First-principles data

Formula, Symmetry, Case, Theory, Remark, Result, observed
ZnGd₂O₄, C2/m, "neutral Gd vacancy (VGd) (site 2 of 2), 28-atom host supercell", HISS, doubtful: the result may owe much to the strain of another method's geometry, computed widest gap near the Fermi level 3.127 eV; computed gap between filled and empty levels 1.106 eV, -
Ag₂CuY₃, P4/mmm, -, HSEsol, -, computed band gap 0.00 eV, -
Hg₅MgSeTe₅, P1, "Sb substituting for Te (SbTe) (site 2 of 5), 1 of 15 replaced", hybrid DFT (HSE06), -, computed gap between filled and empty levels 0.000 eV, -
In4AlP2Sb3, Cm, "(010) surface, 8.7 Å film", DFT (PBEsol), -, computed smallest direct gap 0.926 eV, -
Sr2NbO4, I4/mmm, "(100) surface, 6.0 Å film", DFT (r2SCAN), -, mean distance to the nearest neighbour 2.118 Å; distance between the film's outermost nuclei 4.055 Å; shortest distance between two atoms 1.940 Å, -
Rb2AgNbS4, -, "(010) film, about 14 Å thick, with O for the outermost S", HISS+SOC, -, computed band gap 3.47 eV, -
Pt₃CoFe₄, C2/m, "Cu substituting for Pt (CuPt) (next to 4 Co and 8 Fe), 1 of 12 replaced", DFT (PBEsol), -, density of states within about 0.4 eV of the Fermi level 0.901 states/eV per atom; spin polarisation near the Fermi level -32.32 %; net spin moment of the cell 53.53 μB; largest spin moment on one atom 2.788 μB, -
α-MoNiO₄, -, -, DFT-LDA, doubtful: it includes the strain energy of another functional's geometry, formation energy -1.86 eV per atom, formation enthalpy -251.3 kcal/mol (298 K)